DFT results

Ga dangling bond (backed by two As and one O) with an added Cl near the Al2O3/cation-terminated In0.5Ga0.5As(001) interface, in In0.5Ga0.5As, 0.3 Å from the lower cation-terminated In0.5Ga0.5As(001)/Al2O3 interface (no. 2)
functional: DFT-HSE06
remark: one site in one model; the site was built around H, so may be tight; a lower structure may be missing; the passivant also bonds to other atoms; not checked against measurements
binding energy with respect to atomic Cl (positive = exothermic binding), q = 0 → 0: 3.85 eV
E_bind(Cl) (relative to the isolated atom, ε_F at the VBM of In0.5Ga0.5As, positive if exothermic): 2.68 eV
Cl binding energy relative to the gas-phase atom (positive when bound, E_F midway between the VBM and CBM of In0.5Ga0.5As): 2.94 eV
binding energy with respect to free atomic chlorine for a Fermi level at the In0.5Ga0.5As conduction-band edge (positive means favourable): 3.20 eV